Within r²SCAN, Ba6Zn2HgIn3 (Immm, No. 71) (+4.5% shear deformation between [010] and [100]) is found to have a mean nearest-neighbor separation of 3.552 angstrom, a shortest In nearest-neighbour distance of 3.561 angstrom and a longest In–neighbour distance in the first coordination sphere of 3.705 angstrom.
Within r²SCAN, NbGe (Immm, No. 71) (uniaxial ε_[100] = +1.5%, ε_⊥ = 0) is found to have a mean nearest-neighbor separation of 2.589 angstrom, a shortest Ge nearest-neighbour distance of 2.485 angstrom and a longest Ge–neighbour distance in the first coordination sphere of 2.717 angstrom.
TiMnCrO6 (P312, No. 149) (+1.2% shear deformation between [0001] and [1-100]) was studied in r²SCAN (remark: not the ground state; doubtful: the cells may differ in a second way, such as a distortion that only some of them made, so their differences needn't come from the stated change), where its mean nearest-neighbor separation equals 1.875 angstrom, its shortest Ti nearest-neighbour distance equals 1.920 angstrom and its longest Ti–neighbour distance in the first coordination sphere equals 2.081 angstrom.
Ti2Co3Ir (R-3m, No. 166) (+3.38% shear deformation between [11-20] and [0001]) was studied in r²SCAN, where its mean nearest-neighbor separation equals 2.478 angstrom, its shortest Ti nearest-neighbour distance equals 2.717 angstrom and its longest Ti–neighbour distance in the first coordination sphere equals 2.948 angstrom.
Cu2NiO2 (C2/c, No. 15) (up-up-down-down magnetic structure) was studied in GGA-PBEsol, where its mean nearest-neighbor separation equals 1.849 angstrom.
Within r²SCAN, Zr2Hf2Ge3 (C2/m, No. 12) (using the Zr2Ti2Ge3 cell parameters) is found to have a mean nearest-neighbor separation of 2.585 angstrom and a Hf-site bond length averaged over the 4 nearest neighbours of 2.601 angstrom.
Within r²SCAN, ScTa2Ga4 (I4/mmm, No. 139) (using the ScV2Ga4 cell parameters) is found to have a mean nearest-neighbor separation of 2.577 angstrom and a Ta-site bond length averaged over the 10 nearest neighbours of 2.646 angstrom.
W2Ru7Co (P3m1, No. 156) (+4.5% shear deformation between [1-100] and [0001]) was studied in GGA-PBEsol, where its mean nearest-neighbor separation equals 2.576 angstrom, its shortest Ru nearest-neighbour distance equals 2.504 angstrom and its longest Ru–neighbour distance in the first coordination sphere equals 2.809 angstrom.
MgFeSn (P4/nmm, No. 129) (90° spin spiral) was studied in GGA-PBEsol, where its mean nearest-neighbor separation equals 2.724 angstrom.
Ge7Si (Cm, No. 8) (uniaxial ε_[100] = +2.25%, ε_⊥ = 0) was studied in r²SCAN, where its mean nearest-neighbor separation equals 2.444 angstrom, its shortest Si nearest-neighbour distance equals 2.423 angstrom and its longest Si–neighbour distance in the first coordination sphere equals 2.440 angstrom.
Within r²SCAN, Ca2TaCo4Si3 (P-4m2, No. 115) (using the Ca2TaIr4Si3 cell parameters) is found to have a mean nearest-neighbor separation of 2.561 angstrom and a mean distance between the Co site and its first-shell neighbors of 2.439 angstrom.
SrCu4Sn2 (I4/mcm, No. 140) ((001) in-plane biaxial strain of +2.4%, no out-of-plane cell relaxation) was studied in r²SCAN, where its mean nearest-neighbor separation equals 2.652 angstrom, its shortest Sn nearest-neighbour distance equals 2.659 angstrom and its longest Sn–neighbour distance in the first coordination sphere equals 2.777 angstrom.